Computed values

At the r2SCAN+rVV10 level, Cs2S2O6 (P63mc) shows a mass per unit volume of 3.68 g/cc, an energy relative to competing phases of 21 meV per atom and a cohesive energy of 4.31 eV atom⁻¹. Experimentally, Cs2S2O6 (hexagonal) has a density of 3.503 g/cm³ (293 K, X-ray).

According to r²SCAN, SnCdO3 (R3c) has a mass per unit volume of 7.48 g/cc, an energy relative to competing phases of 17 meV per atom and a cohesive energy of 4.20 eV atom⁻¹. When SnCdO3 (perovskite type, Pnma) is measured, the density is 7.615 g/cm³ (X-ray cell volume).

According to r2SCAN+rVV10, As2O3Te2Cl8 (P-3) has a mass per unit volume of 2.96 g/cc, an energy relative to competing phases of 38 meV per atom and a cohesive energy of 2.95 eV atom⁻¹.

According to r2SCAN+rVV10, Mg2RuC6N6 (P-31m) has a mass per unit volume of 2.47 g/cc, an energy relative to competing phases of 170 meV per atom and a cohesive energy of 5.95 eV atom⁻¹.

According to r²SCAN, Tc3Re (Pm-3m) has a mass per unit volume of 13.84 g/cc, an energy relative to competing phases of 63 meV per atom, a cohesive energy of 6.52 eV atom⁻¹ and a DOS at EF of 0.99 per eV per atom.

According to r²SCAN, BaO (P63/mmc) has a mass per unit volume of 6.08 g/cc, an energy relative to competing phases of 11 meV per atom and a cohesive energy of 5.19 eV atom⁻¹. In experiments on BaO (Fm-3m), the cohesive energy is 5.09 eV per atom. In experiments on BaO (cubic, Fm-3m), the density is 5.992 g/cm³ (single crystal, 298 K).

At the r2SCAN+rVV10 level, SiI2 (P21/m) shows a mass per unit volume of 4.00 g/cc and a cohesive energy of 2.88 eV atom⁻¹.

At the r2SCAN+rVV10 level, ZnBaH (P4/nmm) shows a mass per unit volume of 4.46 g/cc, an energy relative to competing phases of 214 meV per atom, a cohesive energy of 2.31 eV atom⁻¹ and a DOS at EF of 0.36 per eV per atom.

At the r²SCAN level, Bi2Pd (Fm-3m) shows a mass per unit volume of 11.05 g/cc, an energy relative to competing phases of -15 meV per atom, a cohesive energy of 3.10 eV atom⁻¹ and a DOS at EF of 0.35 per eV per atom. In experiments on Bi2Pd (α, C2/m), the density is 11.65 g/cm³ (X-ray density).

According to r2SCAN+rVV10, ordered Na0.25Li0.75I (Pmn21) has a mass per unit volume of 3.31 g/cc, an energy relative to competing phases of 31 meV per atom and a cohesive energy of 2.84 eV atom⁻¹.